First-principles data

When InCuNiHf in F-43m (-3% biaxial strain in the (001) plane) is calculated with optB86b-vdW, the DOS within ~0.2 eV of EF is 0.429 states/eV per atom, the mean carrier speed at the Fermi energy is 4.135 10⁵ m/s, the strain energy Es is 11.93 meV atom⁻¹ and the average in-plane stress (tensile positive) is -4.274 GPa.